Calculated properties

Within r2SCAN, MnFeNiSi [F-43m] is found to have a volume of 11.2 Å³/atom.
BaPdCuSi [R3m] was studied in r2SCAN, where its volume equals 22.2 Å³/atom.
LaPd3Al2 [P6/mmm] was studied in r2SCAN, where its volume equals 18.3 Å³/atom.
LaPuCl6 [P-6] was studied in r2SCAN+rVV10, where its volume equals 25.6 Å³/atom.
Ba2BiPaO6 [Fm-3m] was studied in r2SCAN, where its volume equals 17.9 Å³/atom.
CaPd3Bi3 [C2/m] was studied in r2SCAN, where its volume equals 23.5 Å³/atom.
MnAuBr4 [P-1] was studied in r2SCAN+U+rVV10, where its volume equals 28.0 Å³/atom.
Pt5Zn [C2/m] was studied in r2SCAN, where its volume equals 15.0 Å³/atom.
Within r2SCAN, BaFeGe3 [I4mm] is found to have a volume of 21.4 Å³/atom.
PdPtBi4 [P4/mmm] was studied in r2SCAN+rVV10, where its volume equals 25.9 Å³/atom.
Within r2SCAN+rVV10, C14H13N3O8 [P-1] is found to have a volume of 8.8 Å³/atom.
Within r2SCAN, ZrNi5Si [P4/mmm] is found to have a volume of 12.6 Å³/atom.
Ti2CoNi [Amm2] was studied in r2SCAN, where its volume equals 13.3 Å³/atom.
Within r2SCAN, Co2Si3 [P-3m1] is found to have a volume of 11.6 Å³/atom.
Fr2PaTe3 [C2/m] was studied in r2SCAN+rVV10, where its volume equals 45.7 Å³/atom.
Ac2MnFeO6 [Cmmm] was studied in r2SCAN+U, where its volume equals 12.6 Å³/atom.